DFT results

IrZrCa [P4/nmm] | r2SCAN | wavelength of the dip in reflectivity: 440 nm | reflectivity at the dip: 30 %
Zn17MgSc [R3m] | r2SCAN | wavelength of the dip in reflectivity: 670 nm | reflectivity at the dip: 63 %
SrPt4Sn12 [Im-3] | r2SCAN | wavelength of the dip in reflectivity: 630 nm | reflectivity at the dip: 48 %
Sn2PtBaGe [I4mm] | r2SCAN | wavelength of the dip in reflectivity: 750 nm | reflectivity at the dip: 51 %
PbY2O2 [I4/mmm] | r2SCAN | wavelength of the dip in reflectivity: 520 nm | reflectivity at the dip: 10 %
Mo2Pt [C2/m] | r2SCAN | wavelength of the dip in reflectivity: 410 nm | reflectivity at the dip: 59 %
SbAs3 [R-3m] | r2SCAN+rVV10 | wavelength of the dip in reflectivity: 520 nm | reflectivity at the dip: 51 %
Ag7S5 [C2/m] | r2SCAN | wavelength of the dip in reflectivity: 480 nm | reflectivity at the dip: 16 %
In2RhMg6 [P-62m] | r2SCAN | wavelength of the dip in reflectivity: 490 nm | reflectivity at the dip: 67 %
Rh2NbCa [P4/mmm] | r2SCAN | wavelength of the dip in reflectivity: 670 nm | reflectivity at the dip: 47 %
Ca2AuGa2 [C2/m] | r2SCAN | wavelength of the dip in reflectivity: 390 nm | reflectivity at the dip: 40 %
Mg5Pd6Si [Cmmm] | r2SCAN | wavelength of the dip in reflectivity: 430 nm | reflectivity at the dip: 36 %
AgPd5Sc3 [P63/mcm] | r2SCAN | wavelength of the dip in reflectivity: 530 nm | reflectivity at the dip: 40 %
Au3AgZr4 [P4mm] | r2SCAN | wavelength of the dip in reflectivity: 700 nm | reflectivity at the dip: 48 %
Ga4Pd2Mg3 [C2/m] | r2SCAN | wavelength of the dip in reflectivity: 600 nm | reflectivity at the dip: 63 %
AgTeSe2 [Pmn21] | r2SCAN+rVV10 | wavelength of the dip in reflectivity: 460 nm | reflectivity at the dip: 29 %